Computed values

r²SCAN, for the best-conducting or the mean polarisation predicts that Nb3B2 (space group P4/mbm) has a lowest plasmon energy for the most conductive or the average polarisation of 22.46 eV.
r²SCAN, for the best-conducting or the mean polarisation gives CaZnPb (space group #186) (remark: above a zero of ε1 at 0.33 eV that is too damped to count) a lowest plasmon energy for the most conductive or the average polarisation of 11.59 eV.
PBEsol, for the best-conducting or the mean polarisation gives Zr₃CTe (space group #63) (wavelength: 633, thickness: 10) a lowest plasmon energy for the most conductive or the average polarisation of 17.82 eV.
r²SCAN+rVV10, for the best-conducting or the mean polarisation predicts that Tl₂HgGaTe₅ (space group #44) has a lowest plasmon energy for the most conductive or the average polarisation of 1.65 eV.
r²SCAN+rVV10, for the best-conducting or the mean polarisation gives Zn₇Sb₂ (space group #166) a lowest plasmon energy for the most conductive or the average polarisation of 13.37 eV.
r²SCAN, for the best-conducting or the mean polarisation predicts that YNiSi₃ (space group #65) (remark: above a zero of ε1 at 1.17 eV that is too damped to count) has a lowest plasmon energy for the most conductive or the average polarisation of 17.36 eV.
PBEsol, for the best-conducting or the mean polarisation gives Ca₇NiGe (space group #187) (wavelength: 633, thickness: 10) a lowest plasmon energy for the most conductive or the average polarisation of 3.61 eV.
r²SCAN+rVV10, for the best-conducting or the mean polarisation predicts that BaMgZnSn₂ (space group #129) (wavelength: 633, thickness: 10) (remark: above a zero of ε1 at 1.26 eV that is too damped to count) has a lowest plasmon energy for the most conductive or the average polarisation of 11.30 eV.